compound & space group & system & functional & remark & result \\
\hline
RuPt & Pmmn & - & SOGGA & - & theoretical E$_{gap}$ 0.00 eV \\
Be$_2$Zn$_3$Se$_5$ & R3m & - & DD-r²SCANH & - & theoretical E$_{gap}$ 3.48 eV \\
LaLuCu$_2$O$_2$Se$_2$ & P4mm & (100) biaxial strain, ε = +1% & r²SCAN+D4 & - & energy difference ΔE with respect to the unstrained lattice 1.792 meV per atom; mean biaxial stress (tension positive) 1.693 GPa \\
SC16 GaAs & Pa-3 & (111) biaxial strain, ε = +0.75% & CHGNet 0.3.0+D3(BJ) (machine-learned potential) & - & lowest q = 0 optical phonon frequency ν$_{opt}$ (minus sign if imaginary) 46.96 1/cm \\
HfPt2Se6 & P-3m1 & at 8 GPa & HSE06+D3(BJ) & - & theoretical E$_{gap}$ 0.00 eV \\
Ca$_3$MgN & Pm-3m & - & GGA-PBEsol & - & atomic volume 24.3 Å3/atom \\
ZrSn$_2$S$_5$Se & P3m1 & (0001) biaxial strain, ε = +0.8% & r²SCAN+D3(BJ) & without LO-TO splitting & highest optical phonon frequency at Γ 348 1/cm \\
PbSnSSe & P2/m & -1.5% strain along the [100] axis, no transverse cell relaxation & r²SCAN & - & average distance from each atom to its closest neighbor 2.953 angstrom; shortest center-to-vertex distance in the Sn coordination polyhedron 2.934 angstrom; distance from Sn to its farthest first-shell neighbor 2.960 angstrom \\
Hf$_2$NbN$_2$ & R-3m & - & GGA-PBEsol & - & theoretical E$_{gap}$ 0.00 eV \\
IrPtCu6 & P4/mmm & - & PET-MAD-S 1.6 (machine-learned potential) & - & formation energy from the elements -0.05 eV/atom \\
ordered Sn$_{0.25}$Ge$_{0.5}$Si$_{0.25}$O$_2$ & C2/m & - & HSE & - & formation energy from the elements -1.90 eV/atom \\
CdB$_2$GeO$_6$ & R-3 & constrained to the MgB$_2$GeO$_6$ lattice & r²SCAN & - & average distance from each atom to its closest neighbor 1.487 angstrom; mean bond length between the Cd site and its 6 nearest neighbours 2.204 angstrom \\
PdNi$_2$AuSn$_2$ & Cmmm & - & GGA-PBEsol & - & electronic DOS in a window of about ±0.4 eV centered on the Fermi energy 0.584 states/eV per atom; largest normal-mode wavenumber at the simulation cell's Brillouin-zone center 251.1 1/cm \\
MgCd$_2$S$_3$ & P3m1 & (0001) biaxial strain, ε$_∥$ = -3%, ε$_⊥$ = 0 & r²SCAN & - & energy difference ΔE with respect to the unstrained lattice 19.67 meV per atom; mean biaxial stress (tension positive) -4.545 GPa \\
ordered In$_{0.75}$Ga$_{0.25}$P$_{0.25}$As$_{0.75}$ & R3m & - & PET-OMAD-S (machine-learned potential) & - & Voigt–Reuss–Hill shear modulus 27.37 GPa; Young's modulus (Voigt–Reuss–Hill average) 71.01 GPa; elastic stiffness constant C$_{11}$ 98.78 GPa; elastic stiffness constant C$_{12}$ 38.92 GPa; elastic stiffness constant C$_{13}$ 34.48 GPa; elastic stiffness constant C$_{33}$ 112.5 GPa \\
NbRuNiAl & I-4m2 & at a pressure of 6 GPa & MVS & - & electronic DOS in a window of about ±0.2 eV centered on the Fermi energy 0.640 states/eV per atom; Fermi-surface average of v$_F$ 2.434 10⁵ m/s \\